Task: estimate the r²SCAN + spin-orbit coupling result for tetragonal KLi2SrH5 (P4/mmm, no. 123).
Answer: spin-splitting energy ΔE (VB) 0.00 meV, valence-band spin-splitting constant 0.00 eV Å, spin splitting ΔCB 0.00 meV and k-linear conduction-band spin-splitting coefficient 0.00 eV Å

Task: estimate the DFT-r2SCAN result for trigonal ZnMnS2 (P3m1, no. 156).
Answer: mean local plus induced spin moment per Mn atom 4.85 μB

Q: What does DFT-HSE06 give for trigonal Fr2LiMnH6 (P-3m1, no. 164)?
A: The theoretical min. direct gap is 2.76 eV and the theoretical Eg (with SOC) is 2.75 eV.

Q: What does r²SCAN+U give for monoclinic BaLaCoO4 (Cm, no. 8)?
A: The unscreened Drude plasma energy is 2.09 eV, the minimum unscreened plasma energy over polarizations is 0.58 eV, the lowest plasmon excitation energy is 1.50 eV, the width of the transparent region above the plasmon frequency is 0.00 eV, the opaque-surface solar absorptance α_sol is 77 % and the T_vis of a 10 nm film is 79 %.